Computed values

O-transfer channel of the gas-phase Pt(CH3)2(CO)2 + N2O reaction leading to PtO(CH3)2(CO)2 + N2 / transition-state theory with Eckart tunneling on ωB97M-V//ωB97X-D3(BJ) (remark: this method missed its lab check on rates; a far lower saddle may exist) / common logarithm of the high-pressure limiting rate coefficient in cm³ molecule⁻¹ s⁻¹ at 100 °C -42.9 / common logarithm of the high-pressure limiting rate coefficient in cm³ molecule⁻¹ s⁻¹ at 200 °C -36.5 / common logarithm of the high-pressure limiting rate coefficient in cm³ molecule⁻¹ s⁻¹ at 300 °C -32.3 / common logarithm of the high-pressure limiting rate coefficient in cm³ molecule⁻¹ s⁻¹ at 400 °C -29.4
gas-phase abstraction Sc(Me-amd)3 + H → Sc(CH3NC(CH3)NCH2)(Me-amd)2 + H2, Me-amd: N,N'-dimethylacetamidinate / transition-state theory with Eckart tunneling on PBE0-D3(BJ)//ωB97X-D3(BJ) (remark: not checked against measurements) / common logarithm of the high-pressure limiting rate coefficient in cm³ molecule⁻¹ s⁻¹ at 100 °C -9.9 / common logarithm of the high-pressure limiting rate coefficient in cm³ molecule⁻¹ s⁻¹ at 200 °C -10.0 / common logarithm of the high-pressure limiting rate coefficient in cm³ molecule⁻¹ s⁻¹ at 300 °C -10.0 / common logarithm of the high-pressure limiting rate coefficient in cm³ molecule⁻¹ s⁻¹ at 400 °C -10.0
gas-phase ligand exchange Ir(acac)(cod) + BCl3 → Ir(cod)Cl + BCl2OC(CH3)(CHC(CH3)(O)), acac: acetylacetonate, cod: 1,5-cyclooctadiene / transition-state theory with Eckart tunneling on PW6B95-D3(BJ)//ωB97X-D3(BJ) (remark: not checked against measurements; overstated, as the saddle lies below the reactants) / common logarithm of the high-pressure limiting rate coefficient in cm³ molecule⁻¹ s⁻¹ at 100 °C -15.9 / common logarithm of the high-pressure limiting rate coefficient in cm³ molecule⁻¹ s⁻¹ at 200 °C -15.8 / common logarithm of the high-pressure limiting rate coefficient in cm³ molecule⁻¹ s⁻¹ at 300 °C -15.7 / common logarithm of the high-pressure limiting rate coefficient in cm³ molecule⁻¹ s⁻¹ at 400 °C -15.6
Hf(N(CH3)2)3(SiH3) + SiH3N(CH3)2 product channel of the gas-phase Hf(N(CH3)2)4 + Si2H6 reaction / transition-state theory with Eckart tunneling on ωB97M-V//ωB97X-D3(BJ) (remark: not checked against measurements) / common logarithm of the high-pressure limiting rate coefficient in cm³ molecule⁻¹ s⁻¹ at 100 °C -23.9 / common logarithm of the high-pressure limiting rate coefficient in cm³ molecule⁻¹ s⁻¹ at 200 °C -22.3 / common logarithm of the high-pressure limiting rate coefficient in cm³ molecule⁻¹ s⁻¹ at 300 °C -21.2 / common logarithm of the high-pressure limiting rate coefficient in cm³ molecule⁻¹ s⁻¹ at 400 °C -20.4
gas-phase proton-transfer reaction WH(CH3)5 + H2 → WH2(CH3)4 + CH4 / transition-state theory with Eckart tunneling on PW6B95-D3(BJ)//ωB97X-D3(BJ) (remark: the same calculation in ωB97M-V missed its lab check on rates) / common logarithm of the high-pressure limiting rate coefficient in cm³ molecule⁻¹ s⁻¹ at 100 °C -17.7 / common logarithm of the high-pressure limiting rate coefficient in cm³ molecule⁻¹ s⁻¹ at 200 °C -16.6 / common logarithm of the high-pressure limiting rate coefficient in cm³ molecule⁻¹ s⁻¹ at 300 °C -15.9 / common logarithm of the high-pressure limiting rate coefficient in cm³ molecule⁻¹ s⁻¹ at 400 °C -15.4
the gas-phase protolysis Ta(CH3O)2(OH)3 + H2O → Ta(CH3O)(OH)4 + CH3OH / transition-state theory with Eckart tunneling on PW6B95-D3(BJ)//ωB97X-D3(BJ) (remark: the same calculation in ωB97M-V missed its lab check on rates; overstated, as the saddle lies below the reactants) / common logarithm of the high-pressure limiting rate coefficient in cm³ molecule⁻¹ s⁻¹ at 100 °C -14.6 / common logarithm of the high-pressure limiting rate coefficient in cm³ molecule⁻¹ s⁻¹ at 200 °C -14.4 / common logarithm of the high-pressure limiting rate coefficient in cm³ molecule⁻¹ s⁻¹ at 300 °C -14.2 / common logarithm of the high-pressure limiting rate coefficient in cm³ molecule⁻¹ s⁻¹ at 400 °C -14.0
the gas-phase oxidative addition IrH(PF3)3 + CH3CH2I → IrH(C2H5)I(PF3)3 / transition-state theory with Eckart tunneling on r2SCAN-D4//ωB97X-D3(BJ) (remark: the same calculation in ωB97M-V missed its lab check on rates; may be far slower at low pressure; backside and radical paths weren't searched) / common logarithm of the high-pressure limiting rate coefficient in cm³ molecule⁻¹ s⁻¹ at 100 °C -24.2 / common logarithm of the high-pressure limiting rate coefficient in cm³ molecule⁻¹ s⁻¹ at 200 °C -22.5 / common logarithm of the high-pressure limiting rate coefficient in cm³ molecule⁻¹ s⁻¹ at 300 °C -21.4 / common logarithm of the high-pressure limiting rate coefficient in cm³ molecule⁻¹ s⁻¹ at 400 °C -20.6
gas-phase reaction Ru(C2H5)Cp(CO)2 + Si(OH)(NH2)3 → Ru(OSi(NH2)3)Cp(CO)2 + C2H6, second reactant: a molecular model of a silanol on nitride; surface modeled: silicon nitride / transition-state theory with Eckart tunneling on r2SCAN-D4//ωB97X-D3(BJ) (remark: not checked against measurements; another of the model's groups binds in the highest saddle, which may lie too low) / common logarithm of the high-pressure limiting rate coefficient in cm³ molecule⁻¹ s⁻¹ at 100 °C -34.9 / common logarithm of the high-pressure limiting rate coefficient in cm³ molecule⁻¹ s⁻¹ at 200 °C -31.3 / common logarithm of the high-pressure limiting rate coefficient in cm³ molecule⁻¹ s⁻¹ at 300 °C -28.9 / common logarithm of the high-pressure limiting rate coefficient in cm³ molecule⁻¹ s⁻¹ at 400 °C -27.1
the gas-phase protolysis WCl5 + CH3CH2OH → W(CH3CH2O)Cl4 + HCl / transition-state theory with Eckart tunneling on ωB97M-V//ωB97X-D3(BJ) (remark: this method missed its lab check on rates; overstated, as the saddle lies below the reactants; strong spin-orbit coupling is left out) / common logarithm of the high-pressure limiting rate coefficient in cm³ molecule⁻¹ s⁻¹ at 100 °C -12.7 / common logarithm of the high-pressure limiting rate coefficient in cm³ molecule⁻¹ s⁻¹ at 200 °C -13.1 / common logarithm of the high-pressure limiting rate coefficient in cm³ molecule⁻¹ s⁻¹ at 300 °C -13.3 / common logarithm of the high-pressure limiting rate coefficient in cm³ molecule⁻¹ s⁻¹ at 400 °C -13.4
the gas-phase abstraction Ni(tmeda)Cl2 + F → Ni(CH3N(CH2)CH2CH2N(CH3)CH3)Cl2 + HF, tmeda: tetramethylethylenediamine / transition-state theory with Eckart tunneling on PW6B95-D3(BJ)//ωB97X-D3(BJ) (remark: not checked against measurements; in ωB97M-V at 300 °C it's limited by collisions, so only an upper bound; spin-contaminated; part of the path wasn't followed, so the barrier may be higher; overstated, as the saddle lies below the reactants) / common logarithm of the high-pressure limiting rate coefficient in cm³ molecule⁻¹ s⁻¹ at 100 °C -9.3 / common logarithm of the high-pressure limiting rate coefficient in cm³ molecule⁻¹ s⁻¹ at 200 °C -9.2 / common logarithm of the high-pressure limiting rate coefficient in cm³ molecule⁻¹ s⁻¹ at 300 °C -9.2 / common logarithm of the high-pressure limiting rate coefficient in cm³ molecule⁻¹ s⁻¹ at 400 °C -9.2
gas-phase proton-transfer reaction W(CH3O)Cl4 + CH3OH → W(CH3O)2Cl3 + HCl / transition-state theory with Eckart tunneling on PW6B95-D3(BJ)//ωB97X-D3(BJ) (remark: the same calculation in ωB97M-V missed its lab check on rates; overstated, as the saddle lies below the reactants; strong spin-orbit coupling is left out) / common logarithm of the high-pressure limiting rate coefficient in cm³ molecule⁻¹ s⁻¹ at 100 °C -13.2 / common logarithm of the high-pressure limiting rate coefficient in cm³ molecule⁻¹ s⁻¹ at 200 °C -13.6 / common logarithm of the high-pressure limiting rate coefficient in cm³ molecule⁻¹ s⁻¹ at 300 °C -13.7 / common logarithm of the high-pressure limiting rate coefficient in cm³ molecule⁻¹ s⁻¹ at 400 °C -13.8
metathesis reaction W(CH3)6 + GeH4 → WH(CH3)5 + GeH3CH3 in the gas phase / transition-state theory with Eckart tunneling on PBE0-D3(BJ)//ωB97X-D3(BJ) (remark: not checked against measurements) / common logarithm of the high-pressure limiting rate coefficient in cm³ molecule⁻¹ s⁻¹ at 100 °C -26.6 / common logarithm of the high-pressure limiting rate coefficient in cm³ molecule⁻¹ s⁻¹ at 200 °C -24.1 / common logarithm of the high-pressure limiting rate coefficient in cm³ molecule⁻¹ s⁻¹ at 300 °C -22.5 / common logarithm of the high-pressure limiting rate coefficient in cm³ molecule⁻¹ s⁻¹ at 400 °C -21.3
gas-phase proton-transfer reaction SiHI2OH + H2O → SiI2(OH)2 + H2 / transition-state theory with Eckart tunneling on PW6B95-D3(BJ)//ωB97X-D3(BJ) (remark: the same calculation in ωB97M-V missed its lab check on rates) / common logarithm of the high-pressure limiting rate coefficient in cm³ molecule⁻¹ s⁻¹ at 100 °C -31.7 / common logarithm of the high-pressure limiting rate coefficient in cm³ molecule⁻¹ s⁻¹ at 200 °C -28.0 / common logarithm of the high-pressure limiting rate coefficient in cm³ molecule⁻¹ s⁻¹ at 300 °C -25.6 / common logarithm of the high-pressure limiting rate coefficient in cm³ molecule⁻¹ s⁻¹ at 400 °C -23.8
gas-phase oxidative addition Ru(Me-amd)2(CO) + CH3CH2I → Ru(Me-amd)2(C2H5)I(CO), Me-amd: N,N'-dimethylacetamidinate / transition-state theory with Eckart tunneling on PW6B95-D3(BJ)//ωB97X-D3(BJ) (remark: the same calculation in ωB97M-V missed its lab check on rates; may be far slower at low pressure; backside and radical paths weren't searched) / common logarithm of the high-pressure limiting rate coefficient in cm³ molecule⁻¹ s⁻¹ at 100 °C -24.0 / common logarithm of the high-pressure limiting rate coefficient in cm³ molecule⁻¹ s⁻¹ at 200 °C -22.3 / common logarithm of the high-pressure limiting rate coefficient in cm³ molecule⁻¹ s⁻¹ at 300 °C -21.2 / common logarithm of the high-pressure limiting rate coefficient in cm³ molecule⁻¹ s⁻¹ at 400 °C -20.3
the gas-phase protolysis SiCl(CH3)3 + CH3C(O)OH → Si(CH3)3(OC(CH3)(O)) + HCl / transition-state theory with Eckart tunneling on r2SCAN-D4//ωB97X-D3(BJ) (remark: the same calculation in ωB97M-V missed its lab check on rates) / common logarithm of the high-pressure limiting rate coefficient in cm³ molecule⁻¹ s⁻¹ at 100 °C -27.2 / common logarithm of the high-pressure limiting rate coefficient in cm³ molecule⁻¹ s⁻¹ at 200 °C -24.7 / common logarithm of the high-pressure limiting rate coefficient in cm³ molecule⁻¹ s⁻¹ at 300 °C -23.0 / common logarithm of the high-pressure limiting rate coefficient in cm³ molecule⁻¹ s⁻¹ at 400 °C -21.9
oxidative addition reaction IrH(PF3)3 + SiH2Cl2 → IrH(SiH2Cl)Cl(PF3)3 in the gas phase / transition-state theory with Eckart tunneling on ωB97M-V//ωB97X-D3(BJ) (remark: this method missed its lab check on rates; may be far slower at low pressure) / common logarithm of the high-pressure limiting rate coefficient in cm³ molecule⁻¹ s⁻¹ at 100 °C -18.6 / common logarithm of the high-pressure limiting rate coefficient in cm³ molecule⁻¹ s⁻¹ at 200 °C -18.2 / common logarithm of the high-pressure limiting rate coefficient in cm³ molecule⁻¹ s⁻¹ at 300 °C -17.8 / common logarithm of the high-pressure limiting rate coefficient in cm³ molecule⁻¹ s⁻¹ at 400 °C -17.6
Sc(N(CH3)2)2(SiH3) + HN(CH3)2 product channel of the gas-phase Sc(N(CH3)2)3 + SiH4 reaction / transition-state theory with Eckart tunneling on ωB97M-V//ωB97X-D3(BJ) (remark: not checked against measurements) / common logarithm of the high-pressure limiting rate coefficient in cm³ molecule⁻¹ s⁻¹ at 100 °C -20.4 / common logarithm of the high-pressure limiting rate coefficient in cm³ molecule⁻¹ s⁻¹ at 200 °C -18.5 / common logarithm of the high-pressure limiting rate coefficient in cm³ molecule⁻¹ s⁻¹ at 300 °C -17.4 / common logarithm of the high-pressure limiting rate coefficient in cm³ molecule⁻¹ s⁻¹ at 400 °C -16.6
metathesis reaction WHBr4 + SiH4 → WH2Br3 + SiH3Br in the gas phase / transition-state theory with Eckart tunneling on ωB97M-V//ωB97X-D3(BJ) (ωB97X-V for some structures) (remark: not checked against measurements; strong spin-orbit coupling is left out) / common logarithm of the high-pressure limiting rate coefficient in cm³ molecule⁻¹ s⁻¹ at 100 °C -20.2 / common logarithm of the high-pressure limiting rate coefficient in cm³ molecule⁻¹ s⁻¹ at 200 °C -18.8 / common logarithm of the high-pressure limiting rate coefficient in cm³ molecule⁻¹ s⁻¹ at 300 °C -17.8 / common logarithm of the high-pressure limiting rate coefficient in cm³ molecule⁻¹ s⁻¹ at 400 °C -17.1
the gas-phase silylation Al(CH3)3 + Si2Cl6 → Al(SiCl3)(CH3)2 + SiCl3CH3 / transition-state theory with Eckart tunneling on ωB97M-V//ωB97X-D3(BJ) (remark: not checked against measurements) / common logarithm of the high-pressure limiting rate coefficient in cm³ molecule⁻¹ s⁻¹ at 100 °C -28.7 / common logarithm of the high-pressure limiting rate coefficient in cm³ molecule⁻¹ s⁻¹ at 200 °C -25.9 / common logarithm of the high-pressure limiting rate coefficient in cm³ molecule⁻¹ s⁻¹ at 300 °C -24.0 / common logarithm of the high-pressure limiting rate coefficient in cm³ molecule⁻¹ s⁻¹ at 400 °C -22.7
gas-phase reaction MoH2Cp2 + Si(OCH3)(OSiH3)3 → MoH(CH3O)Cp2 + SiH(OSiH3)3, second reactant: a molecular model of a methoxy group; surface modeled: silica / transition-state theory with Eckart tunneling on ωB97M-V//ωB97X-D3(BJ) (remark: not checked against measurements) / common logarithm of the high-pressure limiting rate coefficient in cm³ molecule⁻¹ s⁻¹ at 100 °C -43.2 / common logarithm of the high-pressure limiting rate coefficient in cm³ molecule⁻¹ s⁻¹ at 200 °C -37.8 / common logarithm of the high-pressure limiting rate coefficient in cm³ molecule⁻¹ s⁻¹ at 300 °C -34.2 / common logarithm of the high-pressure limiting rate coefficient in cm³ molecule⁻¹ s⁻¹ at 400 °C -31.7
gas-phase oxidative addition Mo(CH2CHCH2)Cp(CO) + CH4 → MoH(CH2CHCH2)(CH3)Cp(CO) / transition-state theory with Eckart tunneling on PBE0-D3(BJ)//ωB97X-D3(BJ) (remark: the same calculation in ωB97M-V missed its lab check on rates; may be far slower at low pressure) / common logarithm of the high-pressure limiting rate coefficient in cm³ molecule⁻¹ s⁻¹ at 100 °C -17.8 / common logarithm of the high-pressure limiting rate coefficient in cm³ molecule⁻¹ s⁻¹ at 200 °C -16.9 / common logarithm of the high-pressure limiting rate coefficient in cm³ molecule⁻¹ s⁻¹ at 300 °C -16.2 / common logarithm of the high-pressure limiting rate coefficient in cm³ molecule⁻¹ s⁻¹ at 400 °C -15.7
gas-phase oxygen transfer Pt(acac)2 + N2O → PtO(acac)2 + N2, acac: acetylacetonate / transition-state theory with Eckart tunneling on PBE0-D3(BJ)//ωB97X-D3(BJ) (remark: the same calculation in ωB97M-V missed its lab check on rates; a far lower saddle may exist) / common logarithm of the high-pressure limiting rate coefficient in cm³ molecule⁻¹ s⁻¹ at 100 °C -41.1 / common logarithm of the high-pressure limiting rate coefficient in cm³ molecule⁻¹ s⁻¹ at 200 °C -35.0 / common logarithm of the high-pressure limiting rate coefficient in cm³ molecule⁻¹ s⁻¹ at 300 °C -31.0 / common logarithm of the high-pressure limiting rate coefficient in cm³ molecule⁻¹ s⁻¹ at 400 °C -28.2
oxidative addition reaction IrH(CO)3 + SiH2Cl2 → IrH(SiH2Cl)Cl(CO)3 in the gas phase / transition-state theory with Eckart tunneling on PBE0-D3(BJ)//ωB97X-D3(BJ) (remark: the same calculation in ωB97M-V missed its lab check on rates; may be far slower at low pressure) / common logarithm of the high-pressure limiting rate coefficient in cm³ molecule⁻¹ s⁻¹ at 100 °C -22.7 / common logarithm of the high-pressure limiting rate coefficient in cm³ molecule⁻¹ s⁻¹ at 200 °C -21.2 / common logarithm of the high-pressure limiting rate coefficient in cm³ molecule⁻¹ s⁻¹ at 300 °C -20.2 / common logarithm of the high-pressure limiting rate coefficient in cm³ molecule⁻¹ s⁻¹ at 400 °C -19.5